Computed values

Calculations on alpha-europium(II) metaborate with Boltzmann equation in the hybrid HSE06 (remark: without scattering by spins) yield a lattice thermal conductivity anisotropy κ_max/κ_min at 300 K (HSE06) of 4.6, a HSE06 lattice thermal conductivity along the least conductive direction at 300 K of 1.99 W/m-K and an orientationally averaged κph at T = 300 K from the BTE with HSE06 force constants of 4.37 W/m-K.
With Boltzmann equation in the hybrid HSE06, we obtain for SrFeN2 [P-1] (remark: without scattering by spins) a lattice thermal conductivity anisotropy κ_max/κ_min at 300 K (HSE06) of 1.46, a HSE06 lattice thermal conductivity along the least conductive direction at 300 K of 2.19 W/m-K and an orientationally averaged κph at T = 300 K from the BTE with HSE06 force constants of 2.71 W/m-K.
With Boltzmann equation in the hybrid HSE06, we obtain for Mg2VO3 [P-3m1] (remark: without scattering by spins) a lattice thermal conductivity anisotropy κ_max/κ_min at 300 K (HSE06) of 1.35, a HSE06 lattice thermal conductivity along the least conductive direction at 300 K of 23.76 W/m-K and an orientationally averaged κph at T = 300 K from the BTE with HSE06 force constants of 29.35 W/m-K.
Calculations on orthorhombic nickel orthoarsenate with Boltzmann equation in the hybrid HSE06 (remark: without scattering by spins) yield a lattice thermal conductivity anisotropy κ_max/κ_min at 300 K (HSE06) of 1.33, a HSE06 lattice thermal conductivity along the least conductive direction at 300 K of 10.96 W/m-K and an orientationally averaged κph at T = 300 K from the BTE with HSE06 force constants of 12.74 W/m-K.